Task: estimate the DFT-PBEsol result for TiIr (space group Cmmm).
Answer: bulk modulus 246 GPa

Q: What does DFT-PBEsol give for Cs₃KH₄O₄ (space group P1)?
A: The bulk modulus is 24 GPa.

Q: What does DFT-PBEsol give for Ag₂InGaTeSe₃ (space group P1)?
A: The bulk modulus is 54 GPa.

Task: estimate the DFT-PBEsol result for Ta3VW4 (space group P4/mmm).
Answer: bulk modulus 262 GPa

Task: estimate the DFT-PBEsol result for Ca₂CuZn₆ (space group P3̄m1).
Answer: bulk modulus 65 GPa

Q: What does MACE-MPA-0 (machine-learned potential) give for cubic perovskite barium metasilicate (space group Pm3̄m)?
A: The bulk modulus is 180 GPa.

Task: estimate the PET-OMAD-S (machine-learned potential) result for CuHg₂BS₄ (space group I4̄).
Answer: bulk modulus 81 GPa

Q: What does MACE-MPA-0 (machine-learned potential) give for Zn2HfO4 (space group Cmmm)?
A: The bulk modulus is 158 GPa.

Q: What does PET-MAD-S 1.6 (machine-learned potential) give for GaAlB₂As₄ (space group Cm)?
A: The bulk modulus is 93 GPa.

Q: What does SevenNet-0 (machine-learned potential) give for Zr₂TiNbN₄ (space group I4/mmm)?
A: The bulk modulus is 281 GPa.

Task: estimate the DFT-HSE06 result for MgMoCl6 (space group R-3).
Answer: bulk modulus 25 GPa

Q: What does DFT-HSE06 give for Sr₂NiAgSi₆ (space group Amm2)?
A: The bulk modulus is 83 GPa.